{"formula": "LiSrB9O15", "sg": "R3c, No. 161", "xc": "r²SCAN", "K/μ": 2.02, "longitudinal wave velocity [km/s]": 5.34, "shear sound velocity [km/s]": 2.91, "mean acoustic wave velocity [km/s]": 3.25, "Debye temperature [K]": 435, "glass limit of κ_lat [W/m·K]": 1.3}
{"formula": "Pr3Tl", "sg": "Pm-3m, No. 221", "xc": "r²SCAN", "remark": "4f moments left out", "logarithmic volume derivative of the magnetic moment": 5.83, "B [GPa]": 39.9}
{"formula": "Zn2Cr3O8", "sg": "P63mc, No. 186", "xc": "r2SCAN+U", "formation energy from the elements [eV/atom]": -1.93}
{"formula": "KTP-type potassium germanyl phosphate", "xc": "r²SCAN", "mean Bader basin volume V_Bader of K [Å^3]": 19.2, "mean Bader basin volume V_Bader of Ge [Å^3]": 6.0, "mean Bader basin volume V_Bader of P [Å^3]": 2.7, "mean Bader basin volume V_Bader of O [Å^3]": 14.3}
{"formula": "yttrium platinum bismuth (YPtBi)", "sg": "F-43m, No. 216", "xc": "r2SCAN+rVV10", "density of states at the Fermi level with spin-orbit coupling [per eV per atom]": 0.02}
{"formula": "Ti2Nb4Mo3", "sg": "P-3m1, No. 164", "xc": "r²SCAN", "3d-projected electron count per Ti site in the occupied bands": 2.8, "EF-referenced center of mass of the occupied Ti 3d partial DOS [eV]": -1.38, "4d-projected electron count per Nb site in the occupied bands": 4.3, "EF-referenced center of mass of the occupied Nb 4d partial DOS [eV]": -1.87, "4d-projected electron count per Mo site in the occupied bands": 5.3, "EF-referenced center of mass of the occupied Mo 4d partial DOS [eV]": -2.04}
{"formula": "Cd2SnS4", "sg": "I-4", "xc": "r2SCAN+rVV10", "V/N [A^3/atom]": 25.1}
{"formula": "SrMgCu2Ge2", "sg": "P-3m1, No. 164", "xc": "r²SCAN", "C11 [GPa]": 161, "C12 [GPa]": 43.1, "C13 [GPa]": 36.0, "C33 [GPa]": 102, "C44 [GPa]": 36.7, "C14 [GPa]": 11.8}
{"formula": "KYBeTe3", "sg": "Cmcm, No. 63", "xc": "r2SCAN+rVV10", "calculated band-gap energy [eV]": 1.58}
{"formula": "VZn", "sg": "Cmme, No. 67", "xc": "r²SCAN", "average V Bader charge [e]": 0.29, "average Zn Bader charge [e]": -0.29}
{"formula": "Ti4GaC2S", "sg": "P-6m2", "xc": "r²SCAN", "remark": "metallic, and in good metals electrons carry most of the heat", "Wiedemann–Franz estimate of κe at T = 300 K [W/m·K]": 37, "K/μ": 1.26, "longitudinal wave velocity [km/s]": 8.20, "shear sound velocity [km/s]": 5.09, "mean acoustic wave velocity [km/s]": 5.61, "Debye temperature [K]": 710, "glass limit of κ_lat [W/m·K]": 1.8}
{"formula": "Rb3Ho2BiS6", "sg": "C2/m", "xc": "r2SCAN+rVV10", "formation energy from the elements [eV/atom]": -1.77}